{"formula": "Ti4C2AsP", "sg": "P-6m2", "case": "neutral Ti vacancy (site 2 of 2), 32-atom cell", "xc": "optPBE-vdW", "density of states N(E) averaged over approximately EF ± 0.4 eV [states/eV per atom]": 0.505}
{"formula": "In1 O2 Sc3", "sg": "Pmmn, orthorhombic", "case": "germanium atom occupying an indium lattice site, 1 in 4", "xc": "r2SCAN+D3(BJ)", "density of states N(E) averaged over approximately EF ± 0.4 eV [states/eV per atom]": 0.355}
{"formula": "rhombohedral antimony", "sg": "R-3m, rhombohedral", "case": "cobalt on a lattice site, 1 in 32", "xc": "r2SCAN", "density of states N(E) averaged over approximately EF ± 0.4 eV [states/eV per atom]": 0.309}
{"formula": "Cu1 Ni1 Ru1", "sg": "P3m1, trigonal", "case": "neutral nickel vacancy, 27-atom cell", "xc": "r2SCAN+rVV10", "density of states N(E) averaged over approximately EF ± 0.4 eV [states/eV per atom]": 1.137}